CCHC(CHC)CHC* fragmentation step giving CCHCCHC* + CHC* on an Co(0001) slab
functional: harmonic transition-state theory on optB88-vdW//rev-vdW-DF2
remark: the same calculation in rev-vdW-DF2 missed its lab check on barriers
log₁₀ of the forward rate constant k_f (s⁻¹) at 200 °C: 1.9
log₁₀ of the forward rate constant k_f (s⁻¹) at 300 °C: 3.9
log₁₀ of the forward rate constant k_f (s⁻¹) at 400 °C: 5.4
base-10 logarithm of the per-site reverse rate constant in s⁻¹ at 300 °C and unit coverages: 4.7

4H-SiC (space group P63mc), B on C's site, 4H polytype, quasi-cubic (k) C site, charge -1, no free-carrier scattering, 1e20 defects/cm³
functional: HSE06 (partly with r2SCAN force constants) + T-matrix and Boltzmann transport
remark: the same calculation in r2SCAN missed its lab check on dopants that give free carriers; the defect's scattering is probably a little low; the change in the bonds probably reaches beyond the atoms calculated
avg. phonon-defect scattering rate (ΔIFC only, f = 2 THz): 0.012 ns⁻¹
avg. phonon-defect scattering rate (ΔIFC only, f = 3 THz): 0.060 ns⁻¹
avg. phonon-defect scattering rate (ΔIFC only, f = 4 THz): 0.19 ns⁻¹
avg. phonon-defect scattering rate (ΔIFC only, f = 6 THz): 1.2 ns⁻¹
avg. phonon-defect scattering rate (ΔIFC only, f = 8 THz): 9.1 ns⁻¹
avg. phonon-defect scattering rate (ΔIFC only, f = 12 THz): 19 ns⁻¹

reaction Ti(CH3)(Cp)* → Ti(Cp)* + CH3* on N/Ti-terminated TiN(100)
functional: RPBE//rev-vdW-DF2
remark: this method puts whole depositions too far uphill
reaction energy at infinite separation of the adsorbed species: 0.63 eV

MoF₆ adsorbed on the bare (110) facet of W, coverage 0.88 per nm², intact
functional: r2SCAN+rVV10
remark: partly dissociated, with a bond stretched by over 18%; at best metastable, as a reacted form is lower in r2SCAN+rVV10
shortest F-W bond length between adsorbate and surface: 2.01 Å
maximum change in Mo–F bond length upon adsorption: 0.447 Å